Compound	Space group	Case	Functional	Remark	Result	lab value
Hf₂ScCaN₄	#74	point defect V_{N}[0] (next to 2 Ca, 3 Hf and 1 Sc), 32-atom cell	HSE06	-	density of states within about 0.4 eV of the Fermi level 0.161 states/eV per atom	-
MgZnS2	I-42d	(110) surface, 7.8 Å film	HISS	-	computed band gap 4.56 eV	-
Na4UO5	I4/m	(001) surface, 6.9 Å film	HISS+SOC	-	ionization energy 5.11 eV	-
GaZr₂Hf₂Si	#5	-	r2SCAN	-	volume 19.5 Å³ per atom	-
Ga₂NiBa	#166	(101̄0) face, 3.6 Å film	r2SCAN	-	density of states within about 0.2 eV of the Fermi level 1.107 states/eV per atom	-
Sr2YAg2	P4/mbm	Au substituting for Ag, 1 in 12	optPBE-vdW	doubtful: it includes the strain energy of another functional's geometry	substitution energy -1.13 eV	-
AgCu₃	#12	-	PBEsol	doubtful: it relaxed to a cell whose proportions differ from the given one's by over 8%	computed band gap 0.00 eV	-
Ti2CrCN2	I4mm	neutral N interstitial, 30-atom cell, from the pure elements	HSE06	not the ground state; doubtful: it includes the strain energy of another functional's geometry	formation energy 3.52 eV	-
Zr₃O	#167	point defect Pd_{Zr}, 1 in 24	r2SCAN	-	density of states within about 0.4 eV of the Fermi level 0.610 states/eV per atom	-
MgBa₂Si₂O₇	#113	point defect Ge_{Si}, 1 in 8	HSE06	-	computed widest gap near the Fermi level 6.110 eV; computed gap between filled and empty levels 6.110 eV	MgBa2Si2O7 (phase not stated): band gap 7.44 eV (approximate, host of Eu-doped phosphor, photoluminescence excitation)
Sn₇Co₂La₃	#10	point defect Zn_{Co}, 1 in 4	r2SCAN	-	substitution energy 0.09 eV	-
Sc3HfZr2Ir6	Cmmm	-	PBEsol	-	bulk modulus 189 GPa	-
NiIrSr₂	#160	point defect V_{Sr}[0] (site 2 of 2), 28-atom cell, from the pure elements	SevenNet-l3i5 (machine-learned potential)	-	formation energy 2.20 eV	-
VMnYSi₂	#119	-	PBEsol	doubtful	volume 15.6 Å³ per atom	-
MgYAu2Zn2	P-3m1	-	r²SCAN+D3(BJ)	-	formation energy -0.61 eV per atom	-
Zr₃HfMg₂N₆	#12	(010) face, 14.3 Å film	r2SCAN	-	surface energy 2.49 J/m²	-